DFT results

Compound; Space group; Case; Theory; Remark; Result
Sr3In7Ga4; P-1; neutral In vacancy (4-fold site), 28-atom cell; HISS; -; near-Fermi-level density of states (DOS, window half-width ≈ 0.4 eV) 0.310 states/eV per atom
Ba2FeNbO6; Fm-3m; Cl substituting for O, 1 in 24; vdW-DF2; not the ground state; "net spin magnetic moment per cell 19 μ_B; highest spin moment of any atom 3.855 μ_B"
La8Rh3Co; R-3m; neutral Co on the Rh site, 24-atom supercell; r²SCAN; -; near-Fermi-level density of states (DOS, window half-width ≈ 0.4 eV) 0.938 states/eV per atom
CaNi3Sb2(100); C2/m; slab thickness = 21.3 Å; r²SCAN; -; theoretical band gap 0.0 eV
SrLa2SnO6; R3; -; HSE06; -; theoretical band gap 5.3 eV
KAgOsCl6; P312; I dopant on a Cl site, 1 out of 18; HSEsol; -; "theoretical width of the largest electronic gap close to E_F 1.425 eV; theoretical ε(lowest unoccupied) − ε(highest occupied) 1.343 eV; net spin magnetic moment per cell 6 μ_B; highest spin moment of any atom 1.575 μ_B"
Tl3BO3; P63/m; Zn substituting for B, 1 in 4; PBEsol; doubtful: the moment doesn't fit the electron count, so bands are partly filled on this k-mesh; "net spin magnetic moment per cell 0.539 μ_B; highest spin moment of any atom 0.032 μ_B"
ScPd5S; P4/mmm; neutral Pd vacancy (11-fold site), 28-atom cell, from the pure elements; HSE06; doubtful: it includes the strain energy of another functional's geometry; defect formation enthalpy ΔH_f 1.2 eV
TaNb4Ge3(100); I4/mcm; slab thickness = 10.1 Å; PBEsol; -; specific surface energy 2.6 J/m²
RhSbS3; P21/m; sheet, 2 layers; HSE06+D3(BJ); -; theoretical E_g (direct) 1.157 eV
K2RuBr6; C2/m; neutral H interstitial defect, 36-atom supercell; LC-ωPBE; doubtful; "theoretical width of the largest electronic gap close to E_F 4.402 eV; theoretical ε(lowest unoccupied) − ε(highest occupied) 4.402 eV"
Ti6PtTe2; P-62m; neutral Pt on the Te site, 27 atoms per supercell, pure elements as reference; HSE06; doubtful: it includes the strain energy of another functional's geometry; defect formation enthalpy ΔH_f 0.2 eV
Ag2CdP2S6; C2/c; sheet, 1-layer slab; rVV10; -; electron effective mass 0.20 mₑ
SrPd2Al; R-3m; -; r²SCAN; -; "near-Fermi-level density of states (DOS, window half-width ≈ 0.2 eV) 0.432 states/eV per atom; mean carrier speed at the Fermi energy 6.764 10⁵ m/s"
ZrTi5C6; P-3m1; neutral C vacancy (site 2 of 3), 48-atom supercell; HSE06; -; near-Fermi-level density of states (DOS, window half-width ≈ 0.4 eV) 0.137 states/eV per atom
LaCuAlSi2; I-4m2; neutral La on the Al site, 25-atom supercell; HSE06; -; near-Fermi-level density of states (DOS, window half-width ≈ 0.4 eV) 0.307 states/eV per atom
L12 TaRh3; Pm-3m; -; BLYP; -; near-Fermi-level density of states (DOS, window half-width ≈ 0.4 eV) 0.641 states/eV per atom
zinc-blende HgSe; F-43m; Mn dopant on a Hg site, 1 out of 16; MACE-MPA-0 (machine-learned potential); -; substitution energy -0.5 eV
Co3Ga; -; (100) film, thickness of about 7 Å, with substitution of the outermost Ga by Al; HSE06; -; magnetization M 1.2 μB per atom
ordered Sn0.25Ge0.75Se0.25S0.25Te0.5; Pm; -; r²SCAN; doubtful: it includes the strain energy of another functional's geometry; mixing energy relative to SnGe3Se2Te2 and SnGe3S2Te2 in the R3m structure 6.251 meV per atom
Cu2NbVO6; R3; -; mBJ; -; theoretical band gap 0.6 eV
Hf2ZrO; Pnna; -; SevenNet-l3i5 (machine-learned potential); without LO-TO splitting; top zone-centre optical mode 413 cm^-1
CaMg3Cu3(0001); P63/m; slab thickness = 8.4 Å; SG4; -; E_vac − E_F 3.4 eV
In3Al3P5Sb; Pm; Ga dopant on an In site (next to 4 P), 1 out of 6; PBEsol; -; substitution energy -0.2 eV